Simulation summary

| Compound | Theory | Remark | φ_Bn [eV] | φ_Bp [eV] |
|---|---|---|---|---|
| tetragonal ZrS (001) contact on cubic ZnAl2O4 (100) | r2SCAN+rVV10 with HSE06 band edges | this method failed a lab check: a barrier's change between two metals on one substrate | 1.34 | 4.70 |